BaZnO2 (Pnma, No. 62), (100) slab, d_slab = 9.0 Å
functional: HSE06 hybrid DFT
calculated energy band gap: 2.3 eV

Ag2GaAl6 (C2/m, No. 12), neutral carbon interstitial, supercell of 27 atoms
functional: DFT-LDA
density of electronic states g(E) within roughly 0.4 eV on either side of the Fermi level: 0.358 states/eV per atom